First-principles data

Crystal	Space group	System	Theory	Density of states within about 0.2 eV of the Fermi level [states/eV per atom]
Cu$_{3}$Sr$_{2}$O$_{5}$	Cmmm	under biaxial strain of +2% in the (010) plane	SOGGA	0.326